monoclinic BiInS₂ (100) (P2₁/m, No. 11); r2SCAN+rVV10; surface energy: 0.4 J/m²
cubic HgIn₃Ir (110) (Pm-3m, No. 221); r2SCAN; surface energy: 0.9 J/m²
monoclinic HP₂ (10-1) (C2/m, No. 12); r2SCAN+rVV10; surface energy: 0.2 J/m²
orthorhombic Sb₂Si₂Y₅ (100) (Cmce, No. 64); r2SCAN; surface energy: 0.7 J/m²